Compound & System & Functional & Remark & Result \\
\hline
gaseous MoOCl(OMe)⁻ & doublet, anion of: chloro(methoxo)oxomolybdenum & ωB97X-D3(BJ) & - & min. Mo-O distance (centre to ligand) 1.678 angstrom; longest center-to-ligand Mo–O distance 1.938 angstrom; interatomic distance d(Mo-Cl) 2.353 angstrom; min ∠Cl-Mo-O 118 °; widest Cl–Mo–O angle 120 °; O-Mo-O bond angle 122 ° \\
gaseous Mo(OtBu)5 & - & PBE0-D3(BJ) & - & d_min(Mo-O), central atom to ligand 1.817 angstrom; upper end of the range of central Mo to ligand O distances 1.931 angstrom; q_IAO of the central Mo 1.75 e; QTAIM atomic charge q(Mo) at the central atom 2.62 e \\
gaseous [Mo(OMe)5]2 & - & PBE0-D3(BJ) & a ground state's spin is unsure & d_min(Mo-O), central atom to ligand 1.872 angstrom; upper end of the range of central Mo to ligand O distances 2.120 angstrom; q_IAO of the central Mo 1.75 e; QTAIM atomic charge q(Mo) at the central atom 2.65 e; d(M···M), M = central atom 3.300 angstrom \\
gaseous [Mo(OiPr)4]2 & - & PBE0-D3(BJ) & a ground state's spin is unsure & d_min(Mo-O), central atom to ligand 1.883 angstrom; upper end of the range of central Mo to ligand O distances 2.217 angstrom; q_IAO of the central Mo 1.55 e; QTAIM atomic charge q(Mo) at the central atom 2.27 e; d(M···M), M = central atom 3.323 angstrom \\